With LAK on r2SCAN geometries, we obtain for an O atom (bonded to 2 Ga and 1 Zn; 3.47 Å from the defect) at interstitial H (charge -1; as a hydroxyl; nearest metals Ga at 2.5 Å, Zn at 2.5 Å, Ga at 2.5 Å, Ga at 2.7 Å and Ga at 2.8 Å) in amorphous gallium zinc oxide with an atomic Ga:Zn ratio of 2:1 (remark: such values missed their lab check; a learned potential made the glass; metals trap two of the electrons) a nuclear quadrupole coupling constant C_Q of ¹⁷O of 4.23 MHz.
Calculations on an O atom (bonded to 2 In and 2 Zn; 3.48 Å from the defect) at an O vacancy (charge +2; the missing O was bonded to 2 In and 2 Zn; nearest metals In at 2.2 Å, Zn at 2.2 Å, In at 2.3 Å, Zn at 2.8 Å and Zn at 3.4 Å) in amorphous indium zinc oxide with an atomic In:Zn ratio of 1:2 with LAK on r2SCAN geometries (remark: such values missed their lab check; a learned potential made the glass) yield a nuclear quadrupole coupling constant C_Q of ¹⁷O of 1.74 MHz.
Calculations on an O atom (bonded to 2 In and 2 Ga; 2.87 Å from the defect) at an O vacancy with one H 2.6 Å away (charge -1; as H on metal; the missing O was bonded to 2 In and 1 Ga; the metals nearest to the vacant site are Ga at 1.6 Å, In at 1.9 Å, In at 2.0 Å, Ga at 3.6 Å and In at 3.7 Å) in amorphous indium gallium oxide with an atomic In:Ga ratio of 1:1 with HSE06 on r2SCAN geometries (remark: such values missed their lab check; a learned potential made the glass; metals trap two of the electrons, and in HSE06 such forms are almost never as stable as charge +1) yield a nuclear quadrupole coupling constant C_Q of ¹⁷O of 3.66 MHz.
With r2SCAN, we obtain for an O atom (bonded to 3 In and 1 Zn at 2.03 to 2.39 Å) in amorphous In-Ga-Zn oxide (In:Ga:Zn = 1:1:2) (defect-free, quenched sample 8) (remark: such values missed their lab check; a learned potential made the glass) a nuclear quadrupole coupling constant C_Q of ¹⁷O of 1.98 MHz and a quadrupolar asymmetry parameter η_Q of 0.75.
With HSE06 on r2SCAN geometries, we obtain for an O atom (bonded to 1 In and 2 Ga; 3.92 Å from the defect) at an O vacancy (charge +2; the missing O was bonded to 3 Ga; nearest metals Ga at 2.2 Å, Ga at 2.6 Å, Ga at 2.9 Å, Ga at 3.1 Å and Ga at 3.1 Å) in amorphous In-Ga oxide (In:Ga = 1:5) (remark: such values missed their lab check; a learned potential made the glass) a nuclear quadrupole coupling constant C_Q of ¹⁷O of 6.59 MHz.
With HSE06 on r2SCAN geometries, we obtain for an O atom (bonded to 2 In and 1 Ga; 2.77 Å from the defect) at an O vacancy (charge 0; the missing O was bonded to 2 Ga; nearest metals Ga at 1.6 Å, Ga at 1.7 Å, Ga at 2.6 Å, In at 3.3 Å and In at 3.5 Å) in amorphous indium gallium oxide with an atomic In:Ga ratio of 1:2 (remark: such values missed their lab check; a learned potential made the glass) a nuclear quadrupole coupling constant C_Q of ¹⁷O of 5.37 MHz.
With LAK on r2SCAN geometries, we obtain for an O atom (bonded to 3 In; 2.97 Å from the defect) at an O vacancy holding one H (charge -1; as H on metal; the missing O was bonded to 2 In and 2 Zn; nearest metals Zn at 2.1 Å, Zn at 2.2 Å, In at 2.5 Å, In at 2.5 Å and In at 3.2 Å) in amorphous indium zinc oxide with an atomic In:Zn ratio of 2:1 (remark: such values missed their lab check; a learned potential made the glass; the structure isn't a minimum in HSE06; it may ionize in a larger cell; metals trap two of the electrons, and in HSE06 such forms are almost never as stable as charge +1; includes a lasting rearrangement of the glass) a nuclear quadrupole coupling constant C_Q of ¹⁷O of 4.93 MHz.
With HSE06 on r2SCAN geometries, we obtain for an O atom (bonded to 2 In, 1 Ga and 1 Zn; 3.32 Å from the defect) at interstitial H (charge -1; as a hydroxyl; nearest metals In at 2.3 Å, Ga at 2.5 Å, Ga at 2.6 Å, Ga at 2.7 Å and Zn at 3.0 Å) in amorphous mixed oxide of indium, gallium and zinc in the atomic proportions 2:3:1 (remark: such values missed their lab check; a learned potential made the glass; metals trap two of the electrons, and in HSE06 such forms are almost never as stable as charge +1; includes a lasting rearrangement of the glass) a nuclear quadrupole coupling constant C_Q of ¹⁷O of 3.79 MHz.
Calculations on an O atom (bonded to 2 Ga and 1 Zn at 1.83 to 1.95 Å) in amorphous gallium zinc oxide with an atomic Ga:Zn ratio of 1:1 (no defects, quench #5) with r2SCAN (remark: such values missed their lab check; a learned potential made the glass) yield a nuclear quadrupole coupling constant C_Q of ¹⁷O of 5.71 MHz and a quadrupolar asymmetry parameter η_Q of 0.57.
Calculations on an O atom (bonded to 2 In and 1 Zn; to 3 In and 1 Zn without the defect; 2.09 Å from the defect) at an O vacancy (charge +2; the missing O was bonded to 3 In and 1 Zn; nearest metals Zn at 2.1 Å, In at 2.2 Å, In at 2.4 Å, In at 2.6 Å and In at 3.5 Å) in amorphous mixed oxide of indium, gallium and zinc in the atomic proportions 2:1:3 with HSE06 on r2SCAN geometries (remark: such values missed their lab check; a learned potential made the glass; includes a lasting rearrangement of the glass) yield a nuclear quadrupole coupling constant C_Q of ¹⁷O of 6.21 MHz.
Calculations on an O atom (bonded to 4 In; 2.56 Å from the defect) at an O vacancy holding one H (charge -1; as H on metal; the missing O was bonded to 3 In and 1 Zn; nearest metals In at 1.6 Å, In at 2.0 Å, Zn at 2.1 Å, In at 2.7 Å and In at 3.4 Å) in amorphous mixed oxide of indium, gallium and zinc in the atomic proportions 5:1:3 with HSE06 on r2SCAN geometries (remark: such values missed their lab check; a learned potential made the glass; it may ionize in a larger cell; metals trap two of the electrons, and in HSE06 such forms are almost never as stable as charge +1) yield a nuclear quadrupole coupling constant C_Q of ¹⁷O of -0.65 MHz.
With LAK on r2SCAN geometries, we obtain for an O atom (bonded to 2 Ga and 1 Zn; to 2 Ga and 2 Zn without the defect; 3.24 Å from the defect) at interstitial H (charge -1; as a hydroxyl; nearest metals Zn at 2.7 Å, In at 2.7 Å, In at 3.1 Å, Zn at 3.2 Å and Ga at 3.3 Å) in amorphous mixed oxide of indium, gallium and zinc in the atomic proportions 1:4:1 (remark: such values missed their lab check; a learned potential made the glass; metals trap two of the electrons, and in HSE06 such forms are almost never as stable as charge +1; the sign means little, as η is near 1) a nuclear quadrupole coupling constant C_Q of ¹⁷O of 4.63 MHz.
Calculations on an O atom (bonded to 1 Ga and 3 Zn; 2.99 Å from the defect) at an O vacancy holding two H (charge 0; as two H on metals; the missing O was bonded to 1 Ga and 3 Zn; nearest metals Ga at 1.7 Å, Zn at 2.2 Å, Zn at 2.4 Å, Zn at 2.5 Å and Zn at 3.3 Å) in amorphous gallium zinc oxide with an atomic Ga:Zn ratio of 1:2 with r2SCAN (remark: such values missed their lab check; a learned potential made the glass; includes a lasting rearrangement of the glass) yield a nuclear quadrupole coupling constant C_Q of ¹⁷O of -3.66 MHz and a quadrupolar asymmetry parameter η_Q of 0.45.
Calculations on an O atom (of a hydroxyl; neighbours Zn at 2.01 Å (which has 4 O), Zn at 2.06 Å (3 O), Zn at 2.08 Å (5 O); H at 1.025 Å; 1.03 Å from the defect) at interstitial H (charge -1; as a hydroxyl; nearest metals Zn at 2.3 Å, Zn at 2.5 Å, Zn at 2.5 Å, Zn at 2.6 Å and Zn at 2.9 Å) in amorphous mixed oxide of indium, gallium and zinc in the atomic proportions 1:1:4 with LAK on r2SCAN geometries (remark: such values missed their lab check; a learned potential made the glass; metals trap two of the electrons, and in HSE06 such forms are almost never as stable as charge +1; includes a lasting rearrangement of the glass) yield a nuclear quadrupole coupling constant C_Q of ¹⁷O of -2.90 MHz and a quadrupolar asymmetry parameter η_Q of 0.39.
Calculations on an O atom (bonded to 4 Zn; 3.61 Å from the defect) at an O vacancy holding two H (charge 0; as two H on metals; the missing O was bonded to 1 Ga and 3 Zn; nearest metals Ga at 1.6 Å, Zn at 2.1 Å, Zn at 2.2 Å, Zn at 3.0 Å and Zn at 3.5 Å) in amorphous gallium zinc oxide with an atomic Ga:Zn ratio of 1:5 with HSE06 on r2SCAN geometries (remark: such values missed their lab check; a learned potential made the glass; includes a lasting rearrangement of the glass; the sign means little, as η is near 1) yield a nuclear quadrupole coupling constant C_Q of ¹⁷O of -1.66 MHz.
Calculations on an O atom (bonded to 2 In and 1 Zn at 1.92 to 2.07 Å) in amorphous mixed oxide of indium, gallium and zinc in the atomic proportions 2:1:2 (no defects, quench #7) with r2SCAN (remark: such values missed their lab check; a learned potential made the glass) yield a nuclear quadrupole coupling constant C_Q of ¹⁷O of 5.57 MHz and a quadrupolar asymmetry parameter η_Q of 0.19.